First-principles data

Compound, Case, Theory, Remark, Result
gas-phase ion-pair formation e⁻ + B(allyl)Me2 → BMe2⁺ + allyl⁻ + e⁻, -, PBE0-D3(BJ)//ωB97X-D3(BJ), not checked against measurements, thermochemical threshold energy at 0 K 9.23 eV
low-density a-InGaZnO4 (ρ = 5.53 g/cm³), "O atom (neighbours Ga at 1.83 Å (which has 4 O), Zn at 1.96 Å (4 O), In at 2.06 Å (5 O)), undefected host, quenched structure no. 4", HSE06 ΔSCF on r2SCAN geometries, not checked against measurements; a learned potential made the glass, core-level O 1s binding-energy shift (relative to its element's mean in the defect-free film) -0.25 eV